Relaxed structures from a DFT study of the reaction O-H* + SiH3Me → O-SiH2Me* + H2 (first ligand exchange) on hydroxylated α-Al2O3(0001), with 15.3 bridging OH per nm²

They can include metastable forms, forms that only their symmetry keeps from distorting, and reference structures, such as a clean host or a free molecule. Many lattices were held, and may come from another functional. Learned potentials proposed many of the starting structures, and made any amorphous part.

A slab (49 Al, 1 C, 25 H, 84 O and 1 Si atoms), relaxed in r2SCAN+rVV10 with the first 35 atoms held:
160
Lattice="12.5758 0 0 -6.2879 10.891 0 0 0 25" pbc="T T F"
Al 0.001 0 6
Al 8.085 1.556 6
Al 3.594 3.112 6
Al -0.897 4.668 6
Al 7.187 6.224 6
Al 2.696 7.78 6
Al -1.796 9.335 6
O 11.002 0.59 6.137
O 1.299 1.069 6.137
O 3.871 1.453 6.137
O 6.511 2.146 6.137
O 9.383 2.625 6.137
O -0.621 3.009 6.137
O 2.019 3.702 6.137
O 4.892 4.181 6.137
O 7.464 4.565 6.137
O -2.472 5.258 6.137
O 0.401 5.737 6.137
O 2.972 6.121 6.137
O 5.612 6.814 6.137
O -4.091 7.293 6.137
O -1.519 7.677 6.137
O 1.121 8.369 6.137
O 3.994 8.848 6.137
O 6.565 9.233 6.137
O -3.37 9.925 6.137
O -0.498 10.404 6.137
O 2.074 10.789 6.137
Al 5.391 1.038 7.002
Al 0.899 2.594 7.002
Al 8.984 4.149 7.002
Al 4.492 5.705 7.002
Al 0.001 7.261 7.002
Al -4.491 8.817 7.002
Al 3.594 10.373 7.002
Al 2.696 0.518 7.279
Al 10.78 2.074 7.279
Al 6.289 3.631 7.277
Al 1.798 5.187 7.279
Al -2.694 6.743 7.277
Al 5.389 8.299 7.28
Al 0.9 9.854 7.277
O 4.278 0.067 8.278
O 6.788 0.559 8.274
O 9.6 0.933 8.275
O -0.213 1.623 8.279
O 2.296 2.119 8.283
O 5.109 2.489 8.278
O 7.87 3.178 8.277
O 10.381 3.672 8.273
O 0.621 4.043 8.282
O 3.375 4.73 8.283
O 5.886 5.223 8.278
O 8.697 5.599 8.274
O -1.113 6.289 8.276
O 1.4 6.78 8.276
O 4.204 7.15 8.281
O 6.97 7.846 8.276
O -3.092 8.339 8.274
O -0.281 8.71 8.274
O 2.479 9.403 8.273
O 4.992 9.895 8.274
O -4.772 10.269 8.277
Al 8.088 1.554 9.149
Al 3.599 3.109 9.148
Al -0.896 4.666 9.142
Al 7.184 6.223 9.146
Al -1.793 9.333 9.145
Al 0.001 -0.001 9.154
Al 2.693 7.782 9.151
Al 5.394 1.035 9.606
Al 0.897 2.595 9.612
Al 8.977 4.15 9.602
Al 4.484 5.706 9.613
Al 0.004 7.261 9.604
Al -4.494 8.82 9.604
Al 3.593 10.373 9.606
O 8.306 7.186 10.449
O 3.806 8.738 10.445
O 8.362 0.123 10.456
O 11.189 0.479 10.462
O 1.114 0.968 10.469
O 3.867 1.674 10.453
O 6.699 2.036 10.457
O 9.195 2.521 10.459
O -0.628 3.232 10.454
O 2.207 3.592 10.501
O 4.693 4.077 10.478
O 7.461 4.792 10.458
O -2.293 5.148 10.455
O 0.209 5.63 10.459
O 2.96 6.316 10.478
O 5.8 6.701 10.46
O -1.515 7.9 10.457
O 1.314 8.252 10.454
O 6.566 9.463 10.455
O -3.18 9.811 10.459
O -0.677 10.296 10.461
Al 2.696 0.508 11.377
Al 10.778 2.069 11.38
Al 6.293 3.639 11.381
Al 1.777 5.179 11.404
Al -2.693 6.745 11.376
Al 5.394 8.307 11.395
Al 0.916 9.842 11.378
Al 12.553 0.015 11.731
Al 8.06 1.579 11.715
Al 3.585 3.109 11.713
Al -0.942 4.686 11.698
Al 7.18 6.257 11.707
Al 2.712 7.786 11.717
Al -1.808 9.351 11.71
O 5.138 2.642 12.528
O 6.947 0.435 12.607
H 4.846 0.585 12.622
O 9.601 1.105 12.56
O -0.426 1.544 12.626
O 2.477 1.974 12.632
H 0.324 2.163 12.647
O 7.656 3.106 12.619
O 10.519 3.555 12.596
H 8.415 3.715 12.647
O 0.586 4.217 12.56
O 6.031 5.141 12.601
O 8.712 5.768 12.557
O -1.321 6.211 12.616
O 1.551 6.669 12.582
H -0.577 6.839 12.609
O 4.245 7.392 12.584
O 6.791 7.778 12.598
O -2.936 8.223 12.597
H 7.539 8.399 12.623
O -0.27 8.873 12.565
O 2.279 9.307 12.609
O 5.121 9.785 12.579
H 3.047 9.905 12.649
O -4.761 10.433 12.556
O -2.206 10.871 12.618
O 3.16 4.586 12.729
H 4.517 6.466 12.664
H 7.365 0.145 13.423
H 2.924 1.618 13.407
H -1.661 3.271 13.425
H 6.408 4.872 13.444
H -2.544 7.936 13.426
H 5.365 9.41 13.429
H 9.776 1.351 13.468
H 5.348 2.791 13.45
H 0.654 4.524 13.463
H 8.866 6.044 13.461
H 1.725 6.622 13.523
H -0.12 9.171 13.463
H -4.605 10.663 13.472
Si 3.336 4.666 14.346
H 4.25 3.591 14.831
H 3.922 5.963 14.759
H 1.281 3.483 15.166
H 1.03 5.244 15.251
C 1.771 4.443 15.359
H 2.073 4.454 16.413
